cubic Cd2Gd intermetallic [#227] by SevenNet-0 (machine-learned potential) => G_VRH 14.06 GPa, Young's modulus (Voigt–Reuss–Hill average) 38.09 GPa, elastic stiffness coefficient c11 61.57 GPa, elastic stiffness coefficient c12 34.71 GPa, elastic stiffness coefficient c44 14.49 GPa, ν (Hill average) 0.355
Ta8Ru3Zn [P4/mmm] by MACE-MPA-0 (machine-learned potential) => G_VRH 59.61 GPa, Young's modulus (Voigt–Reuss–Hill average) 164.6 GPa, elastic stiffness coefficient c11 301.8 GPa, elastic stiffness coefficient c12 214.7 GPa, elastic stiffness coefficient c13 198.1 GPa, elastic stiffness coefficient c33 255.4 GPa
monoclinic Co6Rh intermetallic [#12] by MACE-MPA-0 (machine-learned potential) => G_VRH 102.5 GPa, Young's modulus (Voigt–Reuss–Hill average) 263.5 GPa, ν (Hill average) 0.286, longitudinal wave speed cL in a polycrystal 6.037 km/s, shear sound speed (polycrystalline) 3.306 km/s, elastic Debye temperature θD 485.5 K
orthorhombic LaIrAg intermetallic [#74] by PET-MAD-S 1.6 (machine-learned potential) => G_VRH 22.49 GPa, Young's modulus (Voigt–Reuss–Hill average) 63.12 GPa, ν (Hill average) 0.403, longitudinal wave speed cL in a polycrystal 3.412 km/s, shear sound speed (polycrystalline) 1.376 km/s, elastic Debye temperature θD 169.6 K
triclinic La4GeP2Se [#2] by PET-OMat-S (machine-learned potential) => G_VRH 34.48 GPa, Young's modulus (Voigt–Reuss–Hill average) 87.75 GPa, maximum zone-centre phonon frequency ω_max of the modelled cell 244.7 cm-1, E − E(P2/m ordering) 11.61 meV/atom, ν (Hill average) 0.273, longitudinal wave speed cL in a polycrystal 4.450 km/s
trigonal beryllium mercury sulfide (BeHg4S5) [#156] by PET-OMAD-S (machine-learned potential) => G_VRH 14.36 GPa, Young's modulus (Voigt–Reuss–Hill average) 39.92 GPa, elastic stiffness coefficient c11 67.82 GPa, elastic stiffness coefficient c12 49.34 GPa, elastic stiffness coefficient c13 51.23 GPa, elastic stiffness coefficient c33 124.7 GPa
trigonal GeGaBiSe [#156] by rev-vdW-DF2 => G_VRH 17.36 GPa, Young's modulus (Voigt–Reuss–Hill average) 44.05 GPa, elastic stiffness coefficient c11 76.19 GPa, elastic stiffness coefficient c12 21.69 GPa, elastic stiffness coefficient c13 21.94 GPa, elastic stiffness coefficient c33 30.65 GPa
Hf3Pt2NiSi3 [Imm2] by PET-OMat-S (machine-learned potential) => G_VRH 76.50 GPa, Young's modulus (Voigt–Reuss–Hill average) 194.5 GPa, ν (Hill average) 0.271, longitudinal wave speed cL in a polycrystal 4.708 km/s, shear sound speed (polycrystalline) 2.637 km/s, elastic Debye temperature θD 333.9 K
triclinic C14H10B2Cl4O4 [#2] by rVV10 => G_VRH 4.31 GPa, Young's modulus (Voigt–Reuss–Hill average) 11.65 GPa, ν (Hill average) 0.352
SrPb2N2 [P-3m1] by PET-MAD-S 1.6 (machine-learned potential) => G_VRH 17.47 GPa, Young's modulus (Voigt–Reuss–Hill average) 44.16 GPa, elastic stiffness coefficient c11 118.9 GPa, elastic stiffness coefficient c12 40.90 GPa, elastic stiffness coefficient c13 8.37 GPa, elastic stiffness coefficient c33 23.22 GPa
orthorhombic TaPd3 intermetallic [#59], on the lattice of TaNi3 by PET-OMat-S (machine-learned potential) => G_VRH 194.6 GPa, Young's modulus (Voigt–Reuss–Hill average) 527.1 GPa, ν (Hill average) 0.354, longitudinal wave speed cL in a polycrystal 7.144 km/s, shear sound speed (polycrystalline) 3.393 km/s, elastic Debye temperature θD 492.5 K
cubic VAu3 intermetallic [#221] by PET-OMat-S (machine-learned potential) => G_VRH 11.89 GPa, Young's modulus (Voigt–Reuss–Hill average) 34.54 GPa, elastic stiffness coefficient c11 129.8 GPa, elastic stiffness coefficient c12 116.2 GPa, elastic stiffness coefficient c44 17.29 GPa, ν (Hill average) 0.452
tetragonal thallium zinc tin selenide (Tl2ZnSnSe4) [#121] by DFT (r2SCAN) => G_VRH 14.84 GPa, Young's modulus (Voigt–Reuss–Hill average) 38.12 GPa, elastic stiffness coefficient c11 45.27 GPa, elastic stiffness coefficient c12 18.69 GPa, elastic stiffness coefficient c13 15.79 GPa
MnAu6Li [C2/m] by MACE-MPA-0 (machine-learned potential) => G_VRH 28.79 GPa, Young's modulus (Voigt–Reuss–Hill average) 79.55 GPa, ν (Hill average) 0.381, longitudinal wave speed cL in a polycrystal 3.167 km/s, shear sound speed (polycrystalline) 1.387 km/s, elastic Debye temperature θD 180.4 K
rhombohedral hafnium tantalum niobium carbide (HfTa2NbC3) [#160] by SevenNet-l3i5 (machine-learned potential) => G_VRH 106.2 GPa, Young's modulus (Voigt–Reuss–Hill average) 277.5 GPa, elastic stiffness coefficient c11 397.6 GPa, elastic stiffness coefficient c12 165.5 GPa, elastic stiffness coefficient c13 159.1 GPa, elastic stiffness coefficient c33 385.2 GPa
hexagonal lutetium manganese arsenide (Lu6MnAs2) [#189] by PET-OMat-S (machine-learned potential) => G_VRH 33.53 GPa, Young's modulus (Voigt–Reuss–Hill average) 85.12 GPa, elastic stiffness coefficient c11 102.2 GPa, elastic stiffness coefficient c12 52.38 GPa, elastic stiffness coefficient c13 42.42 GPa, elastic stiffness coefficient c33 80.93 GPa
monoclinic C20H28Cl2O4 [#14] by r²SCAN+D3(BJ) => G_VRH 4.38 GPa, Young's modulus (Voigt–Reuss–Hill average) 11.54 GPa, ν (Hill average) 0.317
monoclinic YCuSTe [#14] by PET-OMat-S (machine-learned potential) => G_VRH 27.55 GPa, Young's modulus (Voigt–Reuss–Hill average) 71.75 GPa, ν (Hill average) 0.302, longitudinal wave speed cL in a polycrystal 4.059 km/s, shear sound speed (polycrystalline) 2.161 km/s, elastic Debye temperature θD 256.7 K
tetragonal TiMnIrRu intermetallic [#131] by PET-OMat-S (machine-learned potential) => G_VRH 87.96 GPa, Young's modulus (Voigt–Reuss–Hill average) 231.8 GPa, elastic stiffness coefficient c11 336.8 GPa, elastic stiffness coefficient c12 105.2 GPa, elastic stiffness coefficient c13 187.0 GPa, elastic stiffness coefficient c33 273.0 GPa
tetragonal Sc2HfIn intermetallic [#123] by PET-OMat-S (machine-learned potential) => G_VRH 41.02 GPa, Young's modulus (Voigt–Reuss–Hill average) 103.2 GPa, elastic stiffness coefficient c11 123.8 GPa, elastic stiffness coefficient c12 30.59 GPa, elastic stiffness coefficient c13 59.53 GPa, elastic stiffness coefficient c33 92.56 GPa
monoclinic ordered ZnS0.75Te0.125Se0.125 [#6] by Stillinger-Weber (force field) => G_VRH 32.02 GPa, Young's modulus (Voigt–Reuss–Hill average) 84.82 GPa, ν (Hill average) 0.324, longitudinal wave speed cL in a polycrystal 5.251 km/s, shear sound speed (polycrystalline) 2.678 km/s, elastic Debye temperature θD 321.6 K
trigonal scandium indium selenide (ScInSe2) [#164] by PET-MAD-S 1.6 (machine-learned potential) => G_VRH 20.51 GPa, Young's modulus (Voigt–Reuss–Hill average) 52.05 GPa, elastic stiffness coefficient c11 73.39 GPa, elastic stiffness coefficient c12 18.40 GPa, elastic stiffness coefficient c13 19.71 GPa, elastic stiffness coefficient c33 75.43 GPa
trigonal PbHg2SeTe2 [#156] by SevenNet-0 (machine-learned potential) => G_VRH 5.89 GPa, Young's modulus (Voigt–Reuss–Hill average) 16.61 GPa, elastic stiffness coefficient c11 40.35 GPa, elastic stiffness coefficient c12 25.40 GPa, elastic stiffness coefficient c13 24.38 GPa, elastic stiffness coefficient c33 44.89 GPa
trigonal SrMnSeO6 [#149] by MACE-MPA-0+D3(BJ) (machine-learned potential) => G_VRH 48.79 GPa, Young's modulus (Voigt–Reuss–Hill average) 126.4 GPa, elastic stiffness coefficient c11 213.7 GPa, elastic stiffness coefficient c12 89.24 GPa, elastic stiffness coefficient c13 59.74 GPa, elastic stiffness coefficient c33 125.5 GPa
orthorhombic Pd5Au intermetallic [#65] by MACE-MPA-0 (machine-learned potential) => G_VRH 45.04 GPa, Young's modulus (Voigt–Reuss–Hill average) 122.2 GPa, ν (Hill average) 0.356, longitudinal wave speed cL in a polycrystal 3.994 km/s, shear sound speed (polycrystalline) 1.887 km/s, elastic Debye temperature θD 251.1 K
Gd3Al5O12 garnet, on the lattice of Gd3Ga5O12 by PET-OMat-S (machine-learned potential) => G_VRH 83.48 GPa, Young's modulus (Voigt–Reuss–Hill average) 202.7 GPa, elastic stiffness coefficient c11 218.5 GPa, elastic stiffness coefficient c12 67.79 GPa, elastic stiffness coefficient c44 89.37 GPa, ν (Hill average) 0.214
tetragonal La3Si2C2 [#139] by SevenNet-l3i5 (machine-learned potential) => G_VRH 34.00 GPa, Young's modulus (Voigt–Reuss–Hill average) 87.73 GPa, elastic stiffness coefficient c11 115.7 GPa, elastic stiffness coefficient c12 69.77 GPa, elastic stiffness coefficient c13 40.53 GPa, elastic stiffness coefficient c33 102.0 GPa
tetragonal Hf4FeIr3 intermetallic [#139] by DFT-PBEsol (remark: doubtful: the result may have an error that comes from the set-up or the analysis) => G_VRH 25.08 GPa, Young's modulus (Voigt–Reuss–Hill average) 71.98 GPa
ZnSnBi2 [I-42d] by PET-OMAD-S (machine-learned potential) => G_VRH 14.25 GPa, Young's modulus (Voigt–Reuss–Hill average) 38.12 GPa, elastic stiffness coefficient c11 49.87 GPa, elastic stiffness coefficient c12 32.98 GPa, elastic stiffness coefficient c13 33.69 GPa, elastic stiffness coefficient c33 52.87 GPa
monoclinic copper silver bismuth oxide (CuAgBiO3) [#7] by DFT-PBEsol => G_VRH 25.06 GPa, Young's modulus (Voigt–Reuss–Hill average) 67.89 GPa, ν (Hill average) 0.355, longitudinal wave speed cL in a polycrystal 3.619 km/s, shear sound speed (polycrystalline) 1.717 km/s, elastic Debye temperature θD 238.9 K
orthorhombic magnesium silver cadmium telluride (MgAgCd2Te4) [#40] by PET-MAD-S 1.6 (machine-learned potential) => G_VRH 8.86 GPa, Young's modulus (Voigt–Reuss–Hill average) 24.69 GPa, ν (Hill average) 0.393, longitudinal wave speed cL in a polycrystal 3.072 km/s, shear sound speed (polycrystalline) 1.289 km/s, elastic Debye temperature θD 134.3 K
hexagonal Nb3Hf3GeSi2 [#189] by PET-OMat-S (machine-learned potential) => G_VRH 77.33 GPa, Young's modulus (Voigt–Reuss–Hill average) 199.0 GPa, elastic stiffness coefficient c11 264.8 GPa, elastic stiffness coefficient c12 108.9 GPa, elastic stiffness coefficient c13 106.1 GPa, elastic stiffness coefficient c33 230.9 GPa